DFT results

crystal  space group  case  method  remark  ²⁹Si isotropic hf coupling (A<sub>xx</sub> + A<sub>yy</sub> + A<sub>zz</sub>)/3 [MHz]  ²⁹Si dipolar hyperfine coupling T (A∥ = a<sub>iso</sub> + 2T) [MHz]
zinc blende Si<sub>0.5</sub>Ge<sub>0.5</sub>  -  vacancy–P defect pair (VSi–PGe), an ordered alloy, charge -1, spin 1, about C3v symmetry, nucleus: Si with 4 Ge at 2.40 to 2.41 Å, 6.23 Å from the atom with the most spin, mean of 6 alike  DD-PBE0 on HSE06 geometries  the ground state is unsure; the isotropic part lacks core polarization  -5.17  -1.17
quartz (SiO<sub>2</sub>)  P3<sub>2</sub>21, No. 154  Sn–C defect pair (SnSi–CO), charge +1, spin 1/2, about C1 symmetry, nucleus: Si with 4 O at 1.60 to 1.68 Å, 2.87 Å from the atom with the most spin  r²SCAN on HSE06 geometries  this charge is never the stable one; the isotropic part lacks core polarization  -19.2  -2.25
4H-SiC  -  O–Cl defect pair (O<sub>i</sub>–Cl<sub>C</sub>), 4H polytype, charge 0, spin 1/2, on the quasi-cubic site of C, about Cs symmetry, nucleus: Si with 4 C at 1.90 to 1.91 Å, 3.38 Å from the atom with the most spin  PBEsol on HSE06 geometries  the isotropic part lacks core polarization  -55.5  -1.85
diamond cubic Si  Fd-3m, No. 227  Te on a lattice site (TeSi), charge +1, spin 1/2, about Td symmetry, nucleus: Si with 3 Si at 2.34 Å and 1 Te at 2.65 Å, with the most spin, mean of 4 alike  PBEsol on HSE06 geometries  probably depends on the cell's size; sensitive to the k-mesh; the isotropic part lacks core polarization  -7.47  -7.78
β-Si3N4  P63/m  vacancy of N next to a vacancy of Si, charge 0, spin 1/2, on the N site with 3 Si at a mean 1.73 Å, about Cs symmetry, nucleus: Si with 4 N at 1.73 to 1.74 Å, 4.04 Å from the atom with the most spin, mean of 2 alike  DD-PBE0 on HSE06 geometries  the isotropic part lacks core polarization  -1.95  -0.54
orthorhombic Si<sub>2</sub>N<sub>2</sub>O  Cmc2<sub>1</sub>, No. 36  vacancy–F defect pair (VN–FO), charge +1, spin 1/2, about C1 symmetry, nucleus: Si with 1 O at 1.61 Å and 2 N at 1.70 to 1.73 Å, with the most spin  PBEsol on HSE06 geometries  this charge is never the stable one; the isotropic part lacks core polarization  -339  -26.4